First-principles data

Ga₃Cu₃SiSe₈ (P-4); r2SCAN meta-GGA; atomic volume: 22.4 Å3/atom
Cu₃Ca₂Si (R-3m); MS2; atomic volume: 16.9 Å3/atom
CdK₂SiSe₄ (I-42m); DFT (PBEsol); atomic volume: 26.4 Å3/atom
ordered BaS₀.₅Se₀.₅ (R3m); OFR2; atomic volume: 33.4 Å3/atom